Computed values

crystal  space group  system  functional  calculated E$_{gap}$ [eV]  expt.
RbSrMg$_{4}$  F$\bar{4}$3m, No. 216  -  WC  0.00  -
MgCdZnTe3  Cm  -  HSEsol  2.10  -
3R-NbS$_{2}$  -  shear strain of +1.5% between the [11$\bar{2}$0] and [1$\bar{1}$00] directions  HSE06+D3(BJ)  0.00  unstrained NbS2 (2H, P63/mmc): band gap 0 eV (a metal, no gap)
Li$_{7}$TaO$_{6}$  R3, No. 146  biaxially strained by -1.5% in the (11$\bar{2}$0) plane  HSE06  6.10  -